Simulation summary

An isolated sheet of ordered PtSe0.5Te0.5 was studied in PBE+D3(BJ) (remark: doubtful), where its work function equals 4.5 eV. A sheet of Al2GeI2 (two layers, parallel, I over I) was studied in LDA, where its work function equals 4.8 eV. Within PBE, an isolated sheet of NbOS (double layer, interlayer rotation 180°, O at the Nb top site) (remark: doubtful) is found to have a work function of 6.0 eV. A sheet of Pt3Se4Te2 (two layers, turned 180°, Se over Te) was studied in r2SCAN (remark: doubtful), where its work function equals 5.4 eV.